Calculated properties

Crystal  Space group  Theory  K 3p PDOS per atom integrated over occupied states  VBM-referenced center of mass of the occupied K 3p partial DOS [eV]  Fe 3d PDOS per atom integrated over occupied states  VBM-referenced center of mass of the occupied Fe 3d partial DOS [eV]  O 2p PDOS per atom integrated over occupied states  VBM-referenced center of mass of the occupied O 2p partial DOS [eV]
orthorhombic KNa2FeO3  Pnma  r²SCAN+U  6.0  -12.93  5.8  -4.61  5.3  -1.70